Calculated properties

At the r2SCAN level, a Zn atom (bonded to 5 O; 3.16 Å from the defect) at an O vacancy holding one H (charge +1; as H on metal; the missing O was bonded to 2 In and 1 Zn; nearest metals Zn at 1.9 Å, In at 2.2 Å, In at 2.5 Å, Zn at 3.2 Å and In at 3.2 Å) in amorphous ternary oxide containing indium and zinc in a mole ratio of 5 to 1 (remark: such values missed their lab check; a learned potential made the glass) shows a quadrupole coupling C_Q of ⁶⁷Zn of -12.4 MHz and a field-gradient asymmetry η of 0.51.
At the LAK on r2SCAN geometries level, a Zn atom (bonded to 5 O at 1.99 to 2.18 Å) in amorphous ternary oxide containing indium and zinc in a mole ratio of 1 to 2 (defect-free, melt-quenched sample 5) (remark: such values missed their lab check; a learned potential made the glass) shows a quadrupole coupling C_Q of ⁶⁷Zn of 14.7 MHz.
According to LAK on r2SCAN geometries, a Zn atom (bonded to 4 O; 3.93 Å from the defect) at an O vacancy (charge 0; the missing O was bonded to 2 In and 2 Zn; nearest metals Zn at 1.6 Å, Zn at 1.8 Å, In at 1.8 Å, In at 2.5 Å and Zn at 3.7 Å) in amorphous In-Ga-Zn oxide (In:Ga:Zn = 3:1:1) (remark: such values missed their lab check; a learned potential made the glass) has a quadrupole coupling C_Q of ⁶⁷Zn of 18.9 MHz.
At the LAK on r2SCAN geometries level, a Zn atom (bonded to 4 O; 2.70 Å from the defect) at an O vacancy (charge 0; the missing O was bonded to 4 Zn; nearest metals Zn at 1.6 Å, Zn at 1.8 Å, Zn at 1.8 Å, Zn at 2.2 Å and Zn at 2.7 Å) in amorphous ternary oxide containing indium and zinc in a mole ratio of 1 to 5 (remark: such values missed their lab check; a learned potential made the glass; it may ionize in a larger cell) shows a quadrupole coupling C_Q of ⁶⁷Zn of 8.3 MHz.
At the HSE06 on r2SCAN geometries level, a Zn atom (bonded to 4 O; 3.71 Å from the defect) at interstitial H (charge -1; as H on metal; nearest metals In at 1.8 Å, In at 2.0 Å, Zn at 2.9 Å, Zn at 3.1 Å and In at 3.4 Å) in amorphous ternary oxide containing indium and zinc in a mole ratio of 2 to 1 (remark: such values missed their lab check; a learned potential made the glass; usually not the lowest form at this charge) shows a quadrupole coupling C_Q of ⁶⁷Zn of 9.8 MHz.
According to HSE06 on r2SCAN geometries, a Zn atom (bonded to 4 O; 3.76 Å from the defect) at an O vacancy (charge +2; the missing O was bonded to 2 In and 1 Ga; nearest metals Ga at 2.0 Å, In at 2.4 Å, In at 2.4 Å, Zn at 3.1 Å and Ga at 3.3 Å) in amorphous multicomponent oxide with In, Ga and Zn cations in a mole ratio of 2:1:2 (remark: such values missed their lab check; a learned potential made the glass) has a quadrupole coupling C_Q of ⁶⁷Zn of 25.6 MHz.
At the LAK on r2SCAN geometries level, a Zn atom (with a share of the trapped electrons; neighbours O at 1.96, 2.02 and 2.10 Å; nearest metal Zn at 2.48 Å; 1.66 Å from the defect) at an O vacancy with one H 2.6 Å away (charge -1; as H on metal; the missing O was bonded to 1 Ga and 3 Zn; the metals nearest to the vacant site are Ga at 1.5 Å, Zn at 1.7 Å, Zn at 1.8 Å, Zn at 3.0 Å and Ga at 3.3 Å) in amorphous In-Ga-Zn oxide (In:Ga:Zn = 1:3:2) (remark: such values missed their lab check; a learned potential made the glass; metals trap two of the electrons, and in HSE06 such forms are almost never as stable as charge +1; the sign means little, as η is near 1) shows a quadrupole coupling C_Q of ⁶⁷Zn of 16.2 MHz and a field-gradient asymmetry η of 0.89.
According to LAK on r2SCAN geometries, a Zn atom (bonded to 4 O; 3.48 Å from the defect) at an O vacancy (charge 0; the missing O was bonded to 1 Ga and 2 Zn; nearest metals Ga at 1.5 Å, Zn at 1.5 Å, Zn at 2.1 Å, Ga at 3.2 Å and Zn at 3.4 Å) in amorphous Ga-Zn oxide (Ga:Zn = 1:2) (remark: such values missed their lab check; a learned potential made the glass) has a quadrupole coupling C_Q of ⁶⁷Zn of 13.8 MHz.